DFT results

| formula | space group | expt. | method | result |
|---|---|---|---|---|
| spinel ZnGa2O4 | Fd-3m | density = 6.1544 g/cm³ | DFT-r2SCAN | mass density 6.15 g cm⁻³; E_hull (compound itself excluded from the hull) -56 meV per atom; crystal binding energy relative to isolated atoms 4.62 eV atom⁻¹ |
| Br6GdTl3(1 1 0) | C2 | - | r²SCAN+rVV10 | surface energy γ 0.17 J m⁻² |